Simulation summary

beta-Ga2O3 [C2/m], Al on Ga's site next to N on O's site by PBE0 → (1+/0) thermodynamic transition level above the valence band edge 2.02 eV, (0/1-) thermodynamic transition level above the valence band edge 2.93 eV
Al2Ba2O5 [#74], substitutional Cr impurity at the Al site by HSE06 hybrid DFT (remark: The perfect crystal gains by a distortion that a defect or a carrier set off in another calculation, so it is probably unstable at 0 K, and these numbers are for the undistorted form) → (2+/1+) thermodynamic transition level above the valence band edge 0.98 eV, (2+/1+) thermodynamic transition level below the conduction band edge 3.19 eV, (1+/0) thermodynamic transition level above the valence band edge 1.93 eV, (1+/0) thermodynamic transition level below the conduction band edge 2.23 eV, (0/1-) thermodynamic transition level above the valence band edge 2.81 eV, (0/1-) thermodynamic transition level below the conduction band edge 1.35 eV
zircon (ZrSiO4), substitutional Al impurity at the Si site neighboring the H interstitial by PBE0 → binding energy of the complex for (Al_Si–H_i)¹⁺ formed from Al_Si⁰ + H_i¹⁺ (isolated defects minus complex) 0.41 eV, binding energy of the complex for (Al_Si–H_i)⁰ formed from Al_Si¹⁻ + H_i¹⁺ (isolated defects minus complex) 0.76 eV, binding energy of the complex for (Al_Si–H_i)²⁻ formed from Al_Si¹⁻ + H_i¹⁻ (isolated defects minus complex) -0.18 eV
AgVS2O8 [#148], (10-14) slab, top layer O, then O and O by r²SCAN+U → directionally averaged tensile surface stress 0.1 N/m